Simulation summary

Migration of the platinum interstitial in TaN (P-62m) was studied in optB86b-vdW on r2SCAN geometries (remark: not checked against measurements), where its migration energy along [001] equals 3.07 eV, its upper bound on the 3D migration barrier equals 3.89 eV, its relative energy of the true interstitial configuration, referenced to the most stable configuration with the atom on a host site equals 1.75 eV and its migration barrier for purely interstitial diffusion, without occupying a host lattice site equals 1.90 eV. Potassium diffusion by exchange with a vacancy in TaSi2 (P6222) (substitutional on the Si site, paired with V_Si) was studied in optB86b-vdW on r2SCAN geometries (remark: not checked against measurements; activation energies built on it missed their lab check), where its migration energy along [001] equals 2.47 eV, its upper bound on the 3D migration barrier equals 2.51 eV and its highest saddle-point energy for solute jumps, relative to the most stable solute–vacancy pair equals 2.24 eV. Within PBEsol on r2SCAN geometries, migration of the palladium interstitial in Nb4N3 (I4/mmm) (remark: not checked against measurements) is found to have an activation energy for migration within the (001) plane of 3.35 eV, an upper bound on the 3D migration barrier of 4.18 eV and a transition-state solution energy of Pd, highest saddle, vs. elemental bulk Pd of 7.24 eV. Within optB86b-vdW on r2SCAN geometries, migration of the iridium interstitial in Ti2N (P42/mnm) (remark: not checked against measurements; a lower, disordered structure isn't counted) is found to have a migration energy along [001] of 0.48 eV, an E_m (3D) of 2.17 eV and a transition-state solution energy of Ir, highest saddle, vs. elemental bulk Ir of 4.28 eV. diffusion of the pair of substitutional P and a vacancy on Si sites along the Σ11 (113)[1-10] symmetric tilt grain boundary in fluorite CoSi2 was studied in RPBE (remark: not checked against measurements; a lower path may exist), where its migration barrier along [1-10] equals 1.64 eV, its migration barrier along [33-2] equals 2.38 eV, its migration barrier along the easiest direction, referenced to bulk equals -0.13 eV and its migration barrier in the easiest direction minus the bulk's, plus the segregation energy equals -1.44 eV. Re migration by the vacancy mechanism in Ni (Fm-3m) (path: the lowest for long-range travel, on Ni's site, paired with a vacancy of Ni) was studied in PBEsol, where its activation energy for migration equals 1.74 eV. Re migration by the vacancy mechanism in RhAl (Pm-3m) (on Rh's site, paired with a vacancy of Rh) was studied in optB86b-vdW on r2SCAN geometries (remark: not checked against measurements; activation energies built on it missed their lab check), where its E_m (3D) equals 4.29 eV and its highest saddle-point energy for solute jumps, relative to the most stable solute–vacancy pair equals 4.29 eV. The selenium–vacancy pair moving on the phosphorus sublattice in cubic GaP (path: the lowest for long-range travel, charge -2) was studied in r2SCAN (remark: not checked against measurements), where its activation energy for migration equals 3.07 eV. Within r2SCAN, migration of the platinum interstitial in rock-salt MgO (path: the lowest for long-range travel, charge 0) (remark: not checked against measurements) is found to have an activation energy for migration of 0.91 eV, a pressure derivative of the migration barrier, dE_m/dP of 0.4 Å³, a strain derivative of the migration barrier for biaxial strain in the (001) plane (tensile positive), minimum over orientations of -40 meV/%, a strain derivative of the migration barrier for biaxial strain in the (001) plane (tensile positive), maximum over orientations of 64 meV/%, a (∂E_m/∂ε)_min over orientations, uniaxial stress along [110], tension positive of -36 meV/% and a max. dE_m/dε over orientations (uniaxial stress ∥ [110], tensile ε > 0) of 65 meV/%. Within RPBE on r2SCAN geometries, cobalt diffusion by exchange with a vacancy in TiSi (Pnma) (replacing titanium, paired with a titanium vacancy, with b < c < a) (remark: not checked against measurements; activation energies built on it missed their lab check) is found to have a migration energy along [010] of 3.00 eV, an upper bound on the 3D migration barrier of 3.42 eV and a highest saddle-point energy for solute jumps, relative to the most stable solute–vacancy pair of 1.26 eV. Within PBEsol, the calcium–vacancy pair moving on the aluminum sublattice in theta-Al2O3 (C2/m) (path: the lowest for long-range travel along one line, charge -4) (remark: depends on the cell's size; not checked against measurements) is found to have an activation energy for migration of 3.10 eV. Migration of the palladium interstitial in TiSi2 (Cmcm) (cell edges ordered a < c < b) was studied in optB86b-vdW on r2SCAN geometries (remark: not checked against measurements), where its activation energy for migration within the (010) plane equals 2.45 eV, its upper bound on the 3D migration barrier equals 3.27 eV and its transition-state solution energy of Pd, highest saddle, vs. elemental bulk Pd equals 4.06 eV.